Computed values

PtSi3P2 (space group P1), carriers: electrons by HSE06 with spin-orbit coupling where it matters, over all directions → mean electron effective mass 0.26 m_e
ScPS₄ (scandium thiophosphate) (space group P1̄, #2) by r2SCAN+rVV10, without spin-orbit coupling, over all directions → mean electron effective mass 1.24 m_e
Zr3O3N2 (space group Cmcm) by HSE06 with spin-orbit coupling where it matters, over all directions → mean electron effective mass 0.94 m_e
La₂MgO₆Sn (space group P2₁/c, #14) by r2SCAN, without spin-orbit coupling, over all directions → mean electron effective mass 0.70 m_e
ZrGeTe4 (space group Cmc21) by r2SCAN, over all directions → mean electron effective mass 0.39 m_e
corundum-type diindium trioxide (space group R3̄c, #167) by HSE06 with spin-orbit coupling where it matters, over all directions → mean electron effective mass 0.21 m_e; vs measured: In2O3 (cubic, Ia-3): electron mass 0.3 m_e
CuInO₈W₂ (space group C2/c, #15) by HSE06 with spin-orbit coupling where it matters, over all directions → mean electron effective mass 2.01 m_e
Ga₂InN₃ (space group Cmc2₁, #36) by HSE06 with spin-orbit coupling where it matters, over all directions → mean electron effective mass 0.17 m_e
BiMg₂O₄ (space group P222₁, #17), carriers: electrons by HSE06 with spin-orbit coupling where it matters, over all directions → mean electron effective mass 0.96 m_e
O₂₄Sb₁₅Sc (space group Pm, #6) by r2SCAN, without spin-orbit coupling, over all directions → mean electron effective mass 1.84 m_e
IO₅Pr (space group C2/c, #15), carriers: electrons by HSE06 with spin-orbit coupling where it matters, over all directions (remark: without spin-orbit coupling) → mean electron effective mass 0.53 m_e
Ga₂MgN₄Si (space group I4̄2m, #121) by r²SCAN → mean electron effective mass 0.27 m_e
delafossite CuGaO2 (space group R-3m) by r2SCAN, without spin-orbit coupling, over all directions → mean electron effective mass 0.51 m_e
BeTe (space group F-43m), carriers: electrons by HSE06 with spin-orbit coupling where it matters, over all directions → mean electron effective mass 0.37 m_e
zinc-blende beryllium selenide (space group F4̄3m, #216) by r2SCAN, without spin-orbit coupling, over all directions → mean electron effective mass 0.35 m_e
La₂Zr₂O₇ (lanthanum zirconium oxide) (space group Fd3̄m, #227) by HSE06 with spin-orbit coupling where it matters, over all directions → mean electron effective mass 1.01 m_e
NaAlO2 (space group Pna21) by r2SCAN+rVV10 → mean electron effective mass 0.44 m_e
Ca2MgSi2O7 (space group P-421m) by r2SCAN+rVV10 → mean electron effective mass 0.51 m_e
Hg₂Nb₂O₇ pyrochlore by HSE06 with spin-orbit coupling where it matters, over all directions → mean electron effective mass 0.30 m_e
Sr3Sc2O6 (space group I4/mmm) by r2SCAN+rVV10, without spin-orbit coupling, over all directions → mean electron effective mass 1.32 m_e
ordered Sc₀.₅In₀.₅N (space group Pmc2₁, #26) by HSE06 with spin-orbit coupling where it matters, over all directions → mean electron effective mass 0.34 m_e
Bi₁₅O₂₄Sc (space group Pm, #6) by r2SCAN, without spin-orbit coupling, over all directions → mean electron effective mass 0.37 m_e
C₂N₂ (oxalonitrile) (space group Pbca, #61) by r2SCAN+rVV10, without spin-orbit coupling, over all directions → mean electron effective mass 2.29 m_e
wurtzite-derived Mg₂N₃P by HSE06 with spin-orbit coupling where it matters, over all directions → mean electron effective mass 0.41 m_e
CaO₆SnTi₂ (space group Amm2, #38) by r2SCAN, without spin-orbit coupling, over all directions → mean electron effective mass 1.52 m_e
Bi2MgSnO6 (space group R3) by r2SCAN, without spin-orbit coupling, over all directions → mean electron effective mass 0.76 m_e
HfO₅Y₂ (space group Cmcm, #63) by HSE06 with spin-orbit coupling where it matters, over all directions → mean electron effective mass 0.52 m_e
HgAl2Se2 (space group R-3m) by r2SCAN, over all directions → mean electron effective mass 0.34 m_e
Al₁₀Ge₂O₁₉ (space group Cmc2₁, #36) by r2SCAN, without spin-orbit coupling, over all directions → mean electron effective mass 0.72 m_e
Cs2Zn3SnP4 (space group Cm) by r2SCAN+rVV10, without spin-orbit coupling, over all directions → mean electron effective mass 0.18 m_e
Au₂CdSe₂SnTe₂ (space group C2, #5) by r2SCAN+rVV10, without spin-orbit coupling, over all directions → mean electron effective mass 0.60 m_e
Ti3SnO8 (space group P2) by HSE06 with spin-orbit coupling where it matters → mean electron effective mass 1.44 m_e